Calculated properties

reaction 3/7 Mo5Si3(s) + SiH3CH3(g) → 8/7 MoSi2(s) + MoC(s) + 3 H2(g) / RPBE//rev-vdW-DF2 (remark: not checked against measurements) / electronic reaction energy: 0.47 eV / reaction free energy with each gas at 1 bar (200 °C): -0.71 eV / reaction free energy with each gas at 1 bar (300 °C): -0.89 eV / reaction free energy with each gas at 1 bar (400 °C): -1.07 eV
reaction Pt(acac)2(g) + 6/5 (CH3)2NNH2(g) → Pt(s) + 6/5 CH3NCH2(g) + 12/5 C2H2(g) + 6/5 HCN(g) + 4 CO(g) + 29/5 H2(g), acac: acetylacetonate / RPBE//rev-vdW-DF2 (remark: this method missed its lab check, putting depositions too far uphill) / electronic reaction energy: 11.13 eV / reaction free energy with each gas at 1 bar (200 °C): 0.53 eV / reaction free energy with each gas at 1 bar (300 °C): -1.28 eV / reaction free energy with each gas at 1 bar (400 °C): -3.10 eV
reaction Ni(EtCp)2(g) + 5 H2(g) → Ni(s) + 7 C2H4(g) / r²SCAN+rVV10//rev-vdW-DF2 (remark: this method missed its lab check, putting depositions too far uphill) / electronic reaction energy: 1.69 eV / reaction free energy with each gas at 1 bar (200 °C): 0.62 eV / reaction free energy with each gas at 1 bar (300 °C): 0.29 eV / reaction free energy with each gas at 1 bar (400 °C): -0.01 eV
the reaction W((CH3)3CN)2(N(CH3)2)2(g) + 6 H2O2(g) → W(s) + 12 CO(g) + 21 H2(g) + 2 N2(g) / optB88-vdW//rev-vdW-DF2 (remark: this method missed its lab check, putting depositions too far uphill) / electronic reaction energy: 4.62 eV / reaction free energy with each gas at 1 bar (200 °C): -18.19 eV / reaction free energy with each gas at 1 bar (300 °C): -21.91 eV / reaction free energy with each gas at 1 bar (400 °C): -25.66 eV
the reaction 5 Ta(CH3)3Cl2(g) + 25/4 N2H4(g) → Ta5N6(s) + 13/4 N2(g) + 15 CH4(g) + 10 HCl(g) / rev-vdW-DF2 (remark: this method missed its lab check, putting depositions too far uphill) / electronic reaction energy: -19.75 eV / reaction free energy with each gas at 1 bar (200 °C): -30.11 eV / reaction free energy with each gas at 1 bar (300 °C): -31.89 eV / reaction free energy with each gas at 1 bar (400 °C): -33.65 eV
reaction 9 Cu(dmap)2(g) + 18 [Al(CH3)2Cl]2(g) → Cu9Al4(s) + 18 Al(dmap)Cl2(g) + 14 Al(CH3)3(g) + 30 CH3(g), dmap: 1-dimethylamino-2-propoxide / rev-vdW-DF2 (remark: this method missed its lab check, putting depositions too far uphill) / electronic reaction energy: 31.25 eV / reaction free energy with each gas at 1 bar (200 °C): 3.13 eV / reaction free energy with each gas at 1 bar (300 °C): -2.04 eV / reaction free energy with each gas at 1 bar (400 °C): -7.13 eV
reaction ScCp3(g) + 63/5 Al(CH3)2Cl(g) → Al3Sc(s) + 33/10 AlCp(g) + 63/10 Al(CH3)Cl2(g) + 3/2 H2(g) + 87/5 CH3(g) / r²SCAN+rVV10//rev-vdW-DF2 (remark: this method missed its lab check, putting depositions too far uphill) / electronic reaction energy: 35.17 eV / reaction free energy with each gas at 1 bar (200 °C): 24.29 eV / reaction free energy with each gas at 1 bar (300 °C): 22.42 eV / reaction free energy with each gas at 1 bar (400 °C): 20.57 eV
reaction of 5 Ti(N(CH₃)₂)4 with 3 SiCl₄, both gaseous, to give solid Ti₅Si₃ plus 20 CH₃NCH₂, 4 H₂ and 12 HCl in the gas phase / rev-vdW-DF2 (remark: this method missed its lab check, putting depositions too far uphill) / electronic reaction energy: 35.76 eV / reaction free energy with each gas at 1 bar (200 °C): 13.10 eV / reaction free energy with each gas at 1 bar (300 °C): 9.08 eV / reaction free energy with each gas at 1 bar (400 °C): 5.03 eV
reaction IrCp(CO)2(g) + 11/4 O3(g) → Ir(s) + 3/4 CpH(g) + 5/4 CO2(g) + 2 CO(g) + 11/4 O2(g) + 1/4 H2O(g) / RPBE//rev-vdW-DF2 (remark: this method missed its lab check, putting depositions too far uphill) / electronic reaction energy: -8.43 eV / reaction free energy with each gas at 1 bar (200 °C): -10.72 eV / reaction free energy with each gas at 1 bar (300 °C): -11.18 eV / reaction free energy with each gas at 1 bar (400 °C): -11.63 eV
reaction Mo((CH3)3CN)2(N(CH3)2)2(g) + 2 SiH3N(CH3)2(g) → MoSi2(s) + 2 CH3C(CH2)CH3(g) + 2 CH3NCH2(g) + 4 HCN(g) + 9 H2(g) / RPBE//rev-vdW-DF2 (remark: this method missed its lab check, putting depositions too far uphill) / electronic reaction energy: 8.15 eV / reaction free energy with each gas at 1 bar (200 °C): -2.86 eV / reaction free energy with each gas at 1 bar (300 °C): -4.75 eV / reaction free energy with each gas at 1 bar (400 °C): -6.66 eV
reaction Rh(EtCp)(chd)(g) + 13/2 O3(g) → Rh(s) + C6H6(g) + 7 CO2(g) + 11/2 H2O(g), chd: 1,3-cyclohexadiene / optB88-vdW//rev-vdW-DF2 (remark: this method missed its lab check, putting depositions too far uphill) / electronic reaction energy: -49.71 eV / reaction free energy with each gas at 1 bar (200 °C): -53.55 eV / reaction free energy with each gas at 1 bar (300 °C): -54.39 eV / reaction free energy with each gas at 1 bar (400 °C): -55.23 eV
the reaction Co(iPr-amd)2(g) + 2 SiH3Cl(g) → CoSi2(s) + 4 CH3CCH(g) + 2 CH3CN(g) + 8 H2(g) + N2(g) + 2 HCl(g), iPr-amd: N,N'-diisopropylacetamidinate / r²SCAN+rVV10//rev-vdW-DF2 (remark: this method missed its lab check, putting depositions too far uphill) / electronic reaction energy: 14.27 eV / reaction free energy with each gas at 1 bar (200 °C): 2.61 eV / reaction free energy with each gas at 1 bar (300 °C): 0.59 eV / reaction free energy with each gas at 1 bar (400 °C): -1.43 eV
reaction of Mo(C₆H₆)₂ gas with 6 NH₃ gas to form solid molybdenum, 6 HCN(g) and 6 CH₄(g) / RPBE//rev-vdW-DF2 (remark: this method missed its lab check, putting depositions too far uphill) / electronic reaction energy: 3.38 eV / reaction free energy with each gas at 1 bar (200 °C): -1.32 eV / reaction free energy with each gas at 1 bar (300 °C): -2.16 eV / reaction free energy with each gas at 1 bar (400 °C): -2.98 eV
overall reaction RuCl₄(g) + 2H₂O(g) = Ru(s) + O₂(g) + 4HCl(g) / r²SCAN+rVV10//rev-vdW-DF2 (remark: this method missed its lab check, putting depositions too far uphill) / electronic reaction energy: 3.11 eV / reaction free energy with each gas at 1 bar (200 °C): 1.63 eV / reaction free energy with each gas at 1 bar (300 °C): 1.39 eV / reaction free energy with each gas at 1 bar (400 °C): 1.16 eV
the reaction 2 Ni(iPr-dad)2(g) + 5 Al(CH3)2Cl(g) → Ni2Al3(s) + 3/2 AlCl3(g) + 1/2 AlCl(g) + 17 C2H2(g) + 8 HCN(g) + 26 H2(g), iPr-dad: 1,4-diisopropyl-1,4-diazabutadiene / RPBE//rev-vdW-DF2 (remark: this method missed its lab check, putting depositions too far uphill) / electronic reaction energy: 55.32 eV / reaction free energy with each gas at 1 bar (200 °C): 17.58 eV / reaction free energy with each gas at 1 bar (300 °C): 11.21 eV / reaction free energy with each gas at 1 bar (400 °C): 4.77 eV
the reaction Sc(MeCp)3(g) + SiH3CH3(g) → ScSi(s) + 3 cyclo[C(CH2)CHCHCHCH](g) + 5/2 H2(g) + CH4(g) / rev-vdW-DF2 (remark: this method missed its lab check, putting depositions too far uphill) / electronic reaction energy: 5.14 eV / reaction free energy with each gas at 1 bar (200 °C): 1.78 eV / reaction free energy with each gas at 1 bar (300 °C): 1.18 eV / reaction free energy with each gas at 1 bar (400 °C): 0.58 eV
reaction 8 ZrCpCl3(g) + SiCl4(g) + 20/3 H2(g) → ZrSi(s) + 7 ZrCl4(g) + 20/3 C2H4(g) + 40/3 C2H2(g) / RPBE//rev-vdW-DF2 (remark: this method missed its lab check, putting depositions too far uphill) / electronic reaction energy: 29.31 eV / reaction free energy with each gas at 1 bar (200 °C): 18.61 eV / reaction free energy with each gas at 1 bar (300 °C): 16.48 eV / reaction free energy with each gas at 1 bar (400 °C): 14.37 eV
reaction Co(EtCp)2(g) + 5/3 (CH3)2NNH2(g) → Co(s) + 7 C2H4(g) + 10/3 HCN(g) / optB88-vdW//rev-vdW-DF2 (remark: this method missed its lab check, putting depositions too far uphill) / electronic reaction energy: 6.41 eV / reaction free energy with each gas at 1 bar (200 °C): -0.40 eV / reaction free energy with each gas at 1 bar (300 °C): -1.66 eV / reaction free energy with each gas at 1 bar (400 °C): -2.91 eV
reaction Cu(hfac)2(g) + CH3CH2OH(g) → Cu(s) + 2 Hhfac(g) + CH3CHO(g), Hhfac: hexafluoroacetylacetone (enol), hfac: hexafluoroacetylacetonate / optB88-vdW//rev-vdW-DF2 (remark: this method missed its lab check, putting depositions too far uphill) / electronic reaction energy: -0.02 eV / reaction free energy with each gas at 1 bar (200 °C): -1.06 eV / reaction free energy with each gas at 1 bar (300 °C): -1.25 eV / reaction free energy with each gas at 1 bar (400 °C): -1.43 eV
reaction 3 Mo(N(CH3)2)4(g) + SiH3N(CH3)2(g) → Mo3Si(s) + 8 HN(CH3)2(g) + 5 CH3NCH2(g) / r²SCAN+rVV10//rev-vdW-DF2 (remark: this method missed its lab check, putting depositions too far uphill) / electronic reaction energy: 0.24 eV / reaction free energy with each gas at 1 bar (200 °C): -6.52 eV / reaction free energy with each gas at 1 bar (300 °C): -7.89 eV / reaction free energy with each gas at 1 bar (400 °C): -9.24 eV
reaction 2 Cu(s) + Cu(P(CH3)3)Cp(g) → Cu3P(s) + 9/2 C(s) + 7/2 CH4(g) / optB88-vdW//rev-vdW-DF2 (remark: this method missed its lab check, putting depositions too far uphill) / electronic reaction energy: -3.53 eV / reaction free energy with each gas at 1 bar (200 °C): -5.01 eV / reaction free energy with each gas at 1 bar (300 °C): -5.29 eV / reaction free energy with each gas at 1 bar (400 °C): -5.56 eV
reaction Zr(CH3O)(MeCp)2(CH3)(g) + 3 SiH2I2(g) → ZrSi2(s) + MeCpH(g) + cyclo[C(CH2)CHCHCHCH](g) + SiI4(g) + 1/2 C2H4(g) + HCHO(g) + 3 H2(g) + 2 HI(g), MeCpH: 1-methylcyclopentadiene / rev-vdW-DF2 (remark: this method missed its lab check, putting depositions too far uphill) / electronic reaction energy: 5.54 eV / reaction free energy with each gas at 1 bar (200 °C): 1.73 eV / reaction free energy with each gas at 1 bar (300 °C): 1.05 eV / reaction free energy with each gas at 1 bar (400 °C): 0.37 eV
the reaction 2 Pt(s) + SiH(CH3)3(g) → Pt2Si(s) + 1/2 C(s) + 5/2 CH4(g) / r²SCAN+rVV10//rev-vdW-DF2 (remark: not checked against measurements) / electronic reaction energy: -2.58 eV / reaction free energy with each gas at 1 bar (200 °C): -3.30 eV / reaction free energy with each gas at 1 bar (300 °C): -3.45 eV / reaction free energy with each gas at 1 bar (400 °C): -3.59 eV
reaction Ni(iPr-amd)2(g) + Al(CH3CH(CH2)CH3)3(g) → NiAl(s) + 2 CH3CH(CH3)NC(CH3)NC(CH3)CH3(g) + 3 CH3C(CH2)CH3(g) + 5/2 H2(g), iPr-amd: N,N'-diisopropylacetamidinate / r²SCAN+rVV10//rev-vdW-DF2 (remark: this method missed its lab check, putting depositions too far uphill) / electronic reaction energy: 2.05 eV / reaction free energy with each gas at 1 bar (200 °C): -2.84 eV / reaction free energy with each gas at 1 bar (300 °C): -3.70 eV / reaction free energy with each gas at 1 bar (400 °C): -4.56 eV